Computed values

We ran r2SCAN on the (100) AlPt$_2$Mg surface (space group I4/mmm, tetragonal) (6.1 Å thick) and found that its γ$_{surf}$ is 1.58 J/m². When the (0001) Al$_2$Zn$_2$Pd$_3$ surface (space group R-3m, rhombohedral) (20.4 Å thick) is calculated with optB86b-vdW (remark: doubtful: it includes the strain energy of another functional's geometry), the γ$_{surf}$ is 1.34 J/m².